Mo2VSnS8 (P3m1, trigonal), Sb substitutional on Mo (Sb_Mo) (site 1 of 2), 1 in 6 | DFT-r2SCAN | N(E) within ~0.4 eV of EF: 0.212 states/eV per atom | spin polarization near EF: 10.34 % | M_tot per cell: 3.073 Bohr magnetons | maximum atom-resolved spin moment: 1.118 Bohr magnetons
Sr2AuAl7 (P4mm), Ni substituting for Al (site 1 of 5), 1 in 28 | DFT-PBEsol | N(E) within ~0.4 eV of EF: 0.329 states/eV per atom
CaMg6Cu6 (C2/m), neutral Cu vacancy (site 2 of 2), 26-atom cell | HSE12s | N(E) within ~0.4 eV of EF: 0.354 states/eV per atom
FeCo2Ni (P4/mmm), Cr substituting for Fe, 1 in 8 | DFT-PBEsol (remark: doubtful) | N(E) within ~0.4 eV of EF: 1.053 states/eV per atom | spin polarization near EF: -32.98 % | M_tot per cell: 44.01 Bohr magnetons | maximum atom-resolved spin moment: 2.588 Bohr magnetons
Ag8SbP2 (C2/m, monoclinic) | DFT-HSE06 | N(E) within ~0.4 eV of EF: 0.182 states/eV per atom
K2HfTiS4 (P2/m, monoclinic) | DFT-PBEsol | N(E) within ~0.4 eV of EF: 0.519 states/eV per atom | ΔE_mix vs. R-3m KHfS2 and R-3m KTiS2: -7.585 meV per atom
hexagonal Ti5Si3, C substitutional on Si (C_Si), 5.56% C | optPBE-vdW | N(E) within ~0.4 eV of EF: 0.752 states/eV per atom
Ga3AlP2Sb2 (P3m1, trigonal), neutral Sb monovacancy (V_Sb) (next to 3 Al and 1 Ga), 32-atom cell | HSEsol | N(E) within ~0.4 eV of EF: 0.095 states/eV per atom
Zr4Au3In (P4/mmm, tetragonal) | DFT (LDA) | N(E) within ~0.4 eV of EF: 0.976 states/eV per atom
LaNi6Ge4 (P-6m2, hexagonal) | DFT-PBEsol | N(E) within ~0.4 eV of EF: 0.592 states/eV per atom
Sc3NiGa2Al3 (P31m, trigonal), Cu substitutional on Ga (Cu_Ga), 1 in 6 | mBEEF | N(E) within ~0.4 eV of EF: 0.365 states/eV per atom
Ga3Bi (P4mm, tetragonal), Ge substitutional on Ga (Ge_Ga) (next to 4 Bi and 4 Ga), 1 in 24 | DFT-r2SCAN (remark: doubtful: it relaxed to a cell whose proportions differ from the given one's by over 8%) | N(E) within ~0.4 eV of EF: 0.421 states/eV per atom
Sc5SbTe4 (I4/m, tetragonal), Br substitutional on Te (Br_Te), 1 in 12 | DFT-r2SCAN | N(E) within ~0.4 eV of EF: 0.734 states/eV per atom
HfNi2Si2 (I4/mmm), Ga substituting for Ni, 1 in 10 | DFT-r2SCAN | N(E) within ~0.4 eV of EF: 0.411 states/eV per atom
r-TiAl2, vanadium substitutional on Ti, 1 in 8 | DFT (LDA) | N(E) within ~0.4 eV of EF: 0.510 states/eV per atom
La4GeBiTe2 (P2/m, monoclinic), Sb substitutional on Bi (Sb_Bi), 1 in 4 | DFT-PBEsol | N(E) within ~0.4 eV of EF: 0.349 states/eV per atom